Simulation summary

Calculations on a scandium atom occupying a silicon lattice site (ScSi) in 3C-carborundum (net magnetization 1 μB (q = 0), 0 μB (q = -1)) with HSE06 + one-dimensional multiphonon theory (remark: from an extrapolated curve; near or past the s-wave limit, so it only shows fast capture; such values missed their lab check badly, and real capture can be far faster) yield a hole capture cross section by direct multiphonon emission at 300 K for the defect in charge state -1 of 1.2e-13 cm², a hole capture cross section by direct multiphonon emission at 150 K for the defect in charge state -1 of 2.3e-13 cm², a hole capture cross section by direct multiphonon emission at 450 K for the defect in charge state -1 of 8.4e-14 cm², a nonradiative hole capture coefficient at 300 K, direct multiphonon emission, for a centre initially in charge state -1 of 1.1e-06 cm³/s and an activation energy of the hole capture cross section near 300 K for charge state -1 of -0.02 eV.

Calculations on interstitial nitrogen (N_{i}) in hafnium zirconate (HfZrO4) (Pc) (net spin moment: 0 μB for charge +5, 1 μB for charge +4, metastable defect configuration for charge +4) with r2SCAN + one-dimensional multiphonon theory with HSE06 coupling (remark: a lower electronic state was found; one charge is never the lowest (negative U); an unsure charge correction; one vibration describes it poorly; one charge would lose its carrier to a band; a lower structure may be missing; from an extrapolated curve; other routes probably dominate; near or past the s-wave limit, so it only shows fast capture; such values missed their lab check badly, and real capture can be far faster) yield an electron capture cross section by direct multiphonon emission at 300 K for the defect in charge state +5 of 3.2e-14 cm².